First-principles data

Y4GeBiSe2 in No. 10, Pb-on-Bi substitution (PbBi), 1 of 4 replaced | HISS | electronic density of states near the Fermi level (within about 0.4 eV) 0.203 states/eV per atom
Mn4PAs3 in No. 6, Ti-on-Mn substitution (TiMn) (site 2 of 4), 1 of 16 replaced | PBEsol | electronic density of states near the Fermi level (within about 0.4 eV) 0.657 states/eV per atom | degree of spin polarisation around E_F -32.40 % | net spin magnetic moment per cell 21.3 μB | highest spin moment of any atom 1.935 μB
Sc4InGaN2 in P-6m2, Se substituting for N, 1 in 8 | PBEsol | electronic density of states near the Fermi level (within about 0.4 eV) 0.505 states/eV per atom
HfPtGa in No. 190 | r2SCAN | electronic density of states near the Fermi level (within about 0.4 eV) 0.291 states/eV per atom
NpAsTe in No. 129, Sb-on-Te substitution (SbTe), 25% Sb substitution | LDA | electronic density of states near the Fermi level (within about 0.4 eV) 2.299 states/eV per atom | degree of spin polarisation around E_F 86.60 % | net spin magnetic moment per cell 13.49 μB | highest spin moment of any atom 3.287 μB
Au7Ag2In2 in No. 12, neutral antisite Ag on the Au sublattice (AgAu) (10-fold site), 33-atom simulation cell | HSE06 | electronic density of states near the Fermi level (within about 0.4 eV) 0.268 states/eV per atom
NbMoCr2C2 in P4mm, neutral Cr vacancy (site 2 of 2), 24-atom cell | SCAN+rVV10 | electronic density of states near the Fermi level (within about 0.4 eV) 0.557 states/eV per atom
cubic Laves phase TaCo2, Ti-on-Co substitution (TiCo), 25% Ti substitution | OFR2 | electronic density of states near the Fermi level (within about 0.4 eV) 1.084 states/eV per atom | degree of spin polarisation around E_F -2.61 % | net spin magnetic moment per cell 0.800 μB | highest spin moment of any atom 0.145 μB
Zr2V3Al in No. 166, neutral vacancy on the Al sublattice (v_Al), 24-atom simulation cell | LAK | electronic density of states near the Fermi level (within about 0.4 eV) 1.517 states/eV per atom
Y3Au2Al3 in No. 157, Ni-on-Au substitution (NiAu), 1 of 6 replaced | HSE12s | electronic density of states near the Fermi level (within about 0.4 eV) 0.512 states/eV per atom
Pd8Zn2P in No. 123, neutral vacancy on the Zn sublattice (VZn), 44-atom simulation cell | PBEsol | electronic density of states near the Fermi level (within about 0.4 eV) 0.728 states/eV per atom
Co2Pt2Ni4Si3Ge in No. 107 | r2SCAN | electronic density of states near the Fermi level (within about 0.4 eV) 0.679 states/eV per atom | excess enthalpy over a mechanical mixture of P4mm CoPtNi2Ge2 and P4mm CoPtNi2Si2 2.448 meV atom⁻¹